Calculated properties

At the PET-MAD-S 1.6 (machine-learned potential) level, orthorhombic InGa2Sb3 [Imm2] shows a softest optical mode frequency at q = 0 (negative if unstable) of 50.35 cm^-1.
According to PET-OMat-S (machine-learned potential), Ni3In2Bi2 [C2/m] has a softest optical mode frequency at q = 0 (negative if unstable) of 72.77 cm^-1.
At the DFT (PBEsol) level, tetragonal ScInN2 [P4/mmm] shows a softest optical mode frequency at q = 0 (negative if unstable) of 150.4 cm^-1.
At the PET-OMAD-S (machine-learned potential) level, hexagonal Ti4HgPbC2 [P-6m2] shows a softest optical mode frequency at q = 0 (negative if unstable) of 43.54 cm^-1.
At the DFT (PBE) level, rhombohedral Ga4AlAs5 [R3m] shows a softest optical mode frequency at q = 0 (negative if unstable) of 42.71 cm^-1.
According to DFT (PBE), tetragonal TiVMnCo [P4mm] has a softest optical mode frequency at q = 0 (negative if unstable) of 162.7 cm^-1.
According to PET-OMat-S (machine-learned potential), W3Ge2Si4 [C2/m] has a softest optical mode frequency at q = 0 (negative if unstable) of 106.8 cm^-1.
According to PET-OMat-S (machine-learned potential), Ru2PtNi [P3m1] has a softest optical mode frequency at q = 0 (negative if unstable) of 71.54 cm^-1.
According to DFT (PBEsol), trigonal CuGaS2 [P3m1] has a softest optical mode frequency at q = 0 (negative if unstable) of 57.27 cm^-1.
At the PET-OMat-S (machine-learned potential) level, tetragonal In3PAs2 [I-4m2] shows a softest optical mode frequency at q = 0 (negative if unstable) of 51.76 cm^-1.
At the PET-OMAD-S+D3(BJ) (machine-learned potential) level, In4TeSe2S [Cm] shows a softest optical mode frequency at q = 0 (negative if unstable) of 35.37 cm^-1.
According to PET-MAD-S 1.6 (machine-learned potential), trigonal PtCuAl3 [P3m1] has a softest optical mode frequency at q = 0 (negative if unstable) of 124.9 cm^-1.
According to MACE-MPA-0 (machine-learned potential), hexagonal TaNbP2 [P-6m2] has a softest optical mode frequency at q = 0 (negative if unstable) of 109.3 cm^-1.
According to AM05, tetragonal YSc2N3 [I4/mmm] has a softest optical mode frequency at q = 0 (negative if unstable) of 63.90 cm^-1.
At the SevenNet-0 (machine-learned potential) level, trigonal La2YLuO6 [P3m1] shows a softest optical mode frequency at q = 0 (negative if unstable) of 53.37 cm^-1.
At the DFT (PBE) level, monoclinic Y2Sc3AlN6 [C2/m] shows a softest optical mode frequency at q = 0 (negative if unstable) of -101.4 cm^-1.
At the DFT (PBEsol) level, TaVC [P3m1] shows a softest optical mode frequency at q = 0 (negative if unstable) of 183.9 cm^-1.
At the MACE-MPA-0 (machine-learned potential) level, monoclinic CoNiGeSi [P21/m] shows a softest optical mode frequency at q = 0 (negative if unstable) of 123.5 cm^-1.
According to PET-OMat-S (machine-learned potential), ZrTiN [Pmn21] has a softest optical mode frequency at q = 0 (negative if unstable) of 91.32 cm^-1.
At the MACE-MPA-0+D3(BJ) (machine-learned potential) level, Sr2HfZrO6 [I4/m] shows a softest optical mode frequency at q = 0 (negative if unstable) of -84.38 cm^-1.
According to PET-MAD-S 1.6 (machine-learned potential), trigonal In2GaAsSb2 [P3m1] has a softest optical mode frequency at q = 0 (negative if unstable) of 36.28 cm^-1.
According to PET-OMat-S (machine-learned potential), trigonal Ga2AsBi [P3m1] has a softest optical mode frequency at q = 0 (negative if unstable) of 31.79 cm^-1.
According to DFT (PBE), trigonal BaCd2CTe [P3m1] has a softest optical mode frequency at q = 0 (negative if unstable) of 60.49 cm^-1.
According to DFT (PBEsol), hexagonal HfZrN2 [P-6m2] has a softest optical mode frequency at q = 0 (negative if unstable) of 162.5 cm^-1.